Simulation summary

Formula, Case, Theory, Remark, ν_imag(TS) (lower bound) [cm-1]
a-SiO2 (4.1 Si-CH3/nm²), "etch step (*O)3Si(CH3) + HF(g) + NH3(g) → (*O)3SiF + CH4(g) + NH3(g) (HF replacing CH3, with NH3 as the proton's relay), at the Si that starts bonded to O at 1.61, O at 1.64, O at 1.66 and C at 1.84 Å, whose 1.84 Å bond breaks, 1.45 nm² cell", r2SCAN+rVV10, one patch of a glass that a learned potential made; one site of one small amorphous model; the saddle covers only a later part of the step, 721